First-principles data

Compound; System; Method; Remark; Lattice thermal conductivity κ_L at 300 K including only the force-constant perturbation of the defect [W/m·K]
zinc blende SiC; magnesium on the carbon site (Mg_C), 1E20 defects/cm3 of charge +4, Mg shifted off its lattice site (interstitial-like, adjacent vacancy), phonon scattering by carriers not included; HSE06 (partly with r²SCAN force constants) + T-matrix and Boltzmann transport; "the same calculation in r2SCAN missed its lab check on dopants that give free carriers; the defect's scattering is probably a little low; may not be converged in the phonon mesh; from a small supercell, whose images affect the defect strongly"; 185